Computed values

| Compound | Space group | Case | Theory | Computed Eg [eV] | experimental value |
|---|---|---|---|---|---|
| GaAl2B2P5 | Imm2 | - | r2SCAN | 0.7 | - |
| silver zinc tin telluride Ag2ZnSnTe4 | I-4 | (001) biaxial strain, ε = +0.75% | HSE06 | 0.9 | - |
| rubidium lithium zinc fluoride RbLiZnF6 | P312 | +1.5% [0001] uniaxial strain | HSE06 | 0.0 | - |
| ZrV2N | P4/nmm | on the lattice of ZrTa2N | PBEsol+DMFT | 0.0 | - |
| Zn2SSe | P6_3mc | - | HSE06 | 2.7 | - |
| gold gallium iodide AuGaI4 | I-4 | in the AgGaI4 lattice | GW (G₀W₀@r2SCAN) | 3.5 | - |
| ruthenium nickel palladium phosphide Ru4Ni3PdP4 | P-43m | - | HSE06 | 0.0 | - |
| HfSiO4 | I41/amd | at 20 GPa | PBEsol | 5.7 | HfSiO4 (amorphous) at ambient pressure: band gap 6.0 eV |